Mg5In2Sn [I4/mmm] by r²SCAN => nearest-neighbour Mg–In distance 3.12 Å, shortest Mg–Mg distance 3.16 Å, nearest-neighbour Mg–Sn distance 3.16 Å
Zr3CoIn [C2/m] by r²SCAN => average Bader charge of Zr 0.86 e, average Bader charge of Co -1.75 e, average Bader charge of In -0.83 e
Ni3MoTe4 [P-43m] by r²SCAN => wavelength of the reflectance dip 470 nm, reflectivity at the dip wavelength 37 %
Ca2Au3Ga6 [P-62m] by r²SCAN => Fermi-level DOS including spin-orbit effects 0.33 per eV per atom
Mn2CoZn [P4mm] by r²SCAN => DOS(E_F) 0.35 per eV per atom
KAg2CeCl8 [P-1] by r2SCAN+rVV10 => electron effective mass m* 1.80 mₑ
Ca2BrClF2 [P4mm] by r²SCAN => r2SCAN band gap before spin-orbit correction 5.91 eV
Pd2InGa [P63/mmc] by r²SCAN => reflectance at 450 nm 56 %, reflectance at 550 nm 58 %, reflectance at 633 nm 58 %, reflectance at 650 nm 59 %